Simulation summary

Task: estimate the CCSD(T)//ωB97X-D3(BJ) result for the gas-phase dissociative ionization e⁻ + GaF3(SMe2) → GaF3 + Me2S⁺ + 2 e⁻ (remark: not checked against measurements).
Answer: reaction threshold energy from thermochemistry at 0 K 9.97 eV

Q: What does r²SCAN ΔSCF give for an Al atom (bonded to 1 F at 1.95 Å and 8 Ti at 2.72 to 3.19 Å; bonded to the added F; in the electrode's outer plane) at F on O's site (1.8 Å into the amorphous HfO2 from the electrode's outer plane) in a stack of a-HfO2 between two Ti3AlC(001) contacts (remark: atoms' shifts narrowly missed their lab check; one small model of the interface; the stack's own moments are left out)?
A: The Al 2p BE (vs. EF, calibrated to one measured line) is 72.96 eV.

Q: What does PBEsol on HSE06+D3(BJ) geometries give for an O vacancy (charge +2; 3.2 Å into the amorphous HfO2 from the interface; nearest its centre are Hf at 2.1 Å, Hf at 2.2 Å and O at 2.2 Å) in a stack of amorphous HfO2 film on a monolayer of WS2 (remark: atoms' shifts narrowly missed their lab check; one small model of the interface)?
A: The initial-state contribution to the defect-induced O 1s binding-energy shift ΔEB, averaged over 2 atoms 2.8 Å from the defect center (algebraically lower of 2 distinct shifts at that distance) is 0.43 eV, the defect-induced initial-state O 1s binding-energy shift for one atom 2.8 Å from the defect center (higher-valued of 2 site types at that distance) is 0.66 eV, the defect-induced O 1s core-level binding-energy shift without final-state effects, for an individual atom 3.0 Å from the defect centre is 0.47 eV, the defect-induced O 1s core-level binding-energy shift without final-state effects, for an individual atom 3.1 Å from the defect centre is 0.51 eV, the defect-induced Hf 4f core-level binding-energy shift without final-state effects, for an individual atom 3.1 Å from the defect centre is 0.35 eV and the defect-induced initial-state O 1s binding-energy shift for one atom 3.3 Å from the defect center (lower-valued of 2 site types at that distance) is 0.28 eV.

Task: estimate the DD-PBE0 on HSE06 geometries result for the Ti_Hf–Y_Zr center in hafnium zirconium oxide HfZrO4 (Pc) (polar orthorhombic phase, Hf and Zr in alternate (001) planes, charge 0, spin 1/2, about C1 symmetry, nucleus: O with 1 Ti at 1.93 Å, 1 Zr at 2.29 Å and 1 Hf at 2.46 Å, 2.23 Å from the atom with the most spin) (remark: a lower, rearranged state exists).
Answer: ¹⁷O isotropic hyperfine coupling constant -48.8 MHz, anisotropic ¹⁷O hyperfine coupling constant b (A∥ = a + 2b) -76.5 MHz, ¹⁷O quadrupolar coupling constant CQ -7.19 MHz and spin density integrated over the atom's Voronoi cell 0.485 electrons

Task: estimate the CCSD(T)//ωB97X-D3(BJ) result for the gas-phase dissociative ionization e⁻ + GeMe(OMe)2 → GeMe(OMe)⁺ + OCH3 + 2 e⁻ (remark: not checked against measurements).
Answer: reaction threshold energy from thermochemistry at 0 K 10.51 eV

Task: estimate the rev-vdW-DF2//r²SCAN+rVV10 result for dicobalt hexacarbonyl tert-butylacetylene adsorbed on hydroxylated hexagonal La2O3(0001), with 10.0 OH per nm² (molecular adsorption, coverage 0.83 nm⁻²) (remark: not checked against measurements; one of several forms of this termination; the surface is metastable, as it has a lower form; a bond of the surface opens).
Answer: adsorption energy, defined as E(adsorbate/surface) − E(surface) − E(free adsorbate) -1.44 eV

Q: What does binary-encounter-Bethe (BEB) theory on G0W0 levels//ωB97X-D3(BJ) give for gaseous ClO2 (name: chlorine dioxide) (remark: not checked against measurements)?
A: The 12 eV total electron ionisation (EI) cross-section is 0.0504 Å², the 15 eV total electron ionisation (EI) cross-section is 0.407 Å², the 20 eV total electron ionisation (EI) cross-section is 1.36 Å², the 30 eV total electron ionisation (EI) cross-section is 3.20 Å², the 50 eV total electron ionisation (EI) cross-section is 5.06 Å² and the 70 eV total electron ionisation (EI) cross-section is 5.71 Å².

Q: What does DD-PBE0 on HSE06 geometries give for the Mo_In–N_O center in bixbyite In2O3 (charge +1, spin 1/2, on the In site with 6 O at a mean 2.19 Å, about C1 symmetry, nucleus: In with 5 O at 2.16 to 2.19 Å and 1 N at 2.40 Å, 3.31 Å from the atom with the most spin)?
A: The indium-115 quadrupole coupling constant eQV_zz/h is 180 MHz and the spin density integrated over the atom's Voronoi cell is 0.001 electrons.

Q: What does r²SCAN give for technetium replacing gallium in GaN (charge state 0)?
A: The Bader atomic charge at a single Ga site (distance to defect centre: 5.0 Å) is 1.61 e.

Q: What does r²SCAN give for a regular Si-O bond near the interface of SiO2 on the polar faces of 4H-SiC (1.7 Å into the amorphous SiO2 from interface 1, the Si face, (0001), of 4H-SiC against SiO2, total charge 0, reaction: among the atoms of Si-O + HF, a step that breaks F-H and forms Si-F and O-H) (remark: one path at one site in one model; a more direct path may be much lower; not checked against measurements)?
A: The activation energy of the forward reaction is 1.08 eV and the ETS − EFS is 0.18 eV.

Task: estimate the r²SCAN+rVV10 result for a bilayer of α-In2Se3-type In2S3 (fourfold side up) on α-In2Se3-type In2S3 (fourfold side down) sliding from AbBcA BaCcB to AbBcA CbAaC stacking (P = 2 GPa along the layer normal, ABC notation starting at the bottom, uppercase for anion sites) (remark: not checked against measurements).
Answer: magnitude of the electrostatic potential drop across a lone α-In2Se3-type In2S3 layer on this lattice 1.64 V

Q: What does TASK give for a missing arsenic atom near the interface of Al0.25Ga0.75As coherently grown on GaAs(001) (d_int = 5.0 Å in Al0.25Ga0.75As (interface #1), 1NN shell: 1 Al, 3 Ga) (remark: one site in one model; a metastable level in HSE06; includes a wider rearrangement of the stack; the same calculation in HSE06 missed its lab check)?
A: The thermodynamic charge transition level ε(+1/0) referenced to the GaAs valence band maximum is 0.63 eV and the thermodynamic charge transition level ε(0/-1) referenced to the GaAs valence band maximum is 0.61 eV.

Task: estimate the r²SCAN result for a Ga atom (with a share of the trapped electrons; neighbours O at 1.87, 1.89 and 1.91 Å; nearest metal Ga at 2.53 Å; 2.46 Å from the defect) at interstitial H (charge -1; as a hydroxyl; nearest metals Ga at 2.5 Å, Ga at 2.6 Å, In at 2.6 Å, Ga at 2.8 Å and In at 2.8 Å) in non-crystalline In-Ga oxide of metal composition In:Ga = 1:2 (remark: such values missed their lab check; a learned potential made the glass; metals trap two of the electrons, and in HSE06 such forms are almost never as stable as charge +1; includes a lasting rearrangement of the glass).
Answer: nuclear quadrupole coupling constant C_Q of ⁷¹Ga -17.2 MHz and electric field gradient asymmetry parameter 0.46

Task: estimate the HISS result for the Si_As–V_As center in gallium arsenide GaAs (μ_tot(q = +1) = 1 μB, μ_tot(q = 0) = 0 μB) (remark: one charge is never the lowest (negative U); one vibration describes it poorly; such barriers missed their lab check, and real ones can be far lower).
Answer: height of the crossing point above the initial-state minimum in the configuration coordinate diagram, hole capture at q = 0 0.07 eV

Q: What does HSE06 give for the S_Si–F_i center in Si (charge 0, spin 1/2, about Cs symmetry, nucleus: F with 1 Si at 1.62 Å, part of the defect, 3.24 Å from the atom with the most spin) (remark: probably depends on the cell's size; sensitive to the k-mesh; rough, as it's sensitive to the k-mesh; in a test radical the isotropic part was over 25% off the all-electron value)?
A: The smallest-magnitude principal value of the ¹⁹F hyperfine tensor is 34.0 MHz, the ¹⁹F principal hyperfine coupling constant (intermediate in magnitude) is 34.6 MHz, the largest-magnitude principal value of the ¹⁹F hyperfine tensor is 42.7 MHz and the AFC^core(¹⁹F) is 0.20 MHz.

Q: What does HSE06 on r²SCAN+rVV10 geometries give for polar orthorhombic (Pca21) ZrO2 with N on 3.12% of the anion sites and compensating vacancies on 1.56% of the O sites ((111) film at -2% biaxial strain, Zr32O61N2 cell, uniform polarization reversal with oxygen crossing the cation planes, through Pbcm)?
A: The computed band gap (at the transition state) is 4.07 eV.

Task: estimate the LC-ωPBE-D3(BJ)/SMD//B3LYP-D4 result for the Si-N bond-breaking reaction in wet etching of silicon nitride by aqueous H3PO4 plus H3O⁺ (cluster model Si(NH2)3-N(SiH3)2) (reactants plus 3 explicit H2O, preformed etchant complex conc. 1 M, associative mechanism) (remark: this method missed its lab check; in ωB97M-V/SMD it lies below a neighboring minimum, so is no barrier from that side).
Answer: free energy of the hydrogen-transfer transition state TS2 with respect to the isolated reactants at 25 °C -89.3 kJ/mol

Q: What does RPBE on r²SCAN geometries give for Mo in solid solution in cubic ruthenium silicide RuSi (Pm-3m) (rich limits from the elemental reference phases or the onset of spontaneous vacancy formation, neglecting secondary compound phases) (remark: not checked against measurements; this route is in doubt)?
A: The Ru-rich equilibrium activation enthalpy of interstitial diffusion, with its most stable site as the zero of energy is 8.31 eV and the Si-rich equilibrium activation enthalpy of interstitial diffusion, with its most stable site as the zero of energy is 8.78 eV.

Task: estimate the RPBE//r²SCAN+rVV10 result for a rearranged form of fluorinated α-Al2O3(1-102), with terminal F and bridging F, after adsorbing 6.6 HF per nm² (1.22 nm² surface cell) (remark: a rebuilt layer, which a real surface needn't reach).
Answer: vacuum potential energy step change from the unmodified surface, relative to the deep-slab potential -0.48 eV

Task: estimate the r²SCAN ΔSCF result for B on Si's site next to Ti on Si's site in β-Si3N4 (P63/m) (charge -1, atom: B with 4 N at 1.56 to 1.67 Å, part of the defect) (remark: such values missed their lab check, which had only other elements).
Answer: ΔEB(B 1s) relative to B_Si (q = -1) -0.01 eV, B 1s BE shift due to initial-state effects, relative to the B-on-Si defect at q = -1 0.02 eV and final-state contribution to the B 1s core-level shift relative to B on the Si site in charge state -1 -0.03 eV

Task: estimate the r²SCAN on r²SCAN+rVV10 geometries result for an O atom (bonded to H and C) of intact adsorbed acetic acid on bare Pt(111) (coverage 0.94 per nm²).
Answer: atoms-in-molecules (AIM) charge on O in the ground state -1.23 e, O Bader charge (core-hole state, incl. hole charge) -0.79 e and Bader electrons gained by the adsorbate upon core-hole creation (overestimates the charge transfer) 0.48

Task: estimate the r²SCAN with HSE06 band edges result for the point defect Ce_Sc in monoclinic scandium aluminum nitride ScAl7N8 (Cm) (ordered phase of the alloy) (remark: such peaks were too low in GaN; not checked against measurements).
Answer: luminescence band maximum for radiative capture of a hole by the defect with charge 0 2.67 eV

Task: estimate the HSE06 result for the As_Si–Hf_Si center in low quartz (SiO2) (charge 0, spin 1/2, about C1 symmetry, nucleus: O with 2 Si at 1.62 to 1.63 Å, 4.23 Å from the atom with the most spin) (remark: this charge is never the stable one).
Answer: p-orbital spin population in the atom's PAW sphere 0.012 electrons

Q: What does r²SCAN+rVV10 give for polar orthorhombic (Pca21) HfO2 with Y on 9.38% of the cation sites and V on 9.38% of the cation sites (stress-free, one quasi-random Hf26Y3V3O64 cell) (remark: the cell is held, and may deform if free)?
A: The effective infrared-active mode frequency is 200 1/cm.